Simulation summary

Formula, System, Functional, Remark, "Core-level Ta 4f7/2 binding energy (from the Fermi level, calibrated to one measured line) [eV]", Core-level Ta 4f7/2 binding-energy shift (relative to the substrate's own line) [eV], Initial-state part of the Ta 4f7/2 shift (relative to the substrate's own line) [eV], Final-state (screening) part of the Ta 4f7/2 shift (relative to the substrate's own line) [eV]
bare Ta(110) slab, "surface Ta atom (bonded to 9 Ta, and to N of the adsorbate; 0.1 Å above the adsorbate-free surface's top heavy atom) beside reacted NO (split into N (on Ta) and O (on Ta)), θ = 0.81 nm⁻²", r2SCAN ΔSCF on r2SCAN+rVV10 geometries, other products may be lower, 22.08, 0.51, 0.56, -0.05